First-principles data

Task: estimate the LDA result for C6GeSi5 (space group P3m1) (remark: doubtful: it includes the strain energy of another functional's geometry).
Answer: heat of formation 0.5 eV per atom

Q: What does r2SCAN give for ScCu4Sb2 (space group P42/mnm)?
A: The crystallographic density D_x is 7.618 g/cm^3, the average nearest-neighbour interatomic distance is 2.613 Å, the lattice parameter along the a axis is 7.533 Å, the c-axis lattice parameter is 4.169 Å and the average nearest-neighbor distance at the 6-coordinate Sb site is 2.601 Å.

Task: estimate the SOGGA result for In5N2As2Sb (space group R3m).
Answer: V/N 23 Å^3/atom

Q: What does mBEEF give for AlLiSe2 (space group I-42d)?
A: The effective mass of electrons is 0.42 m0.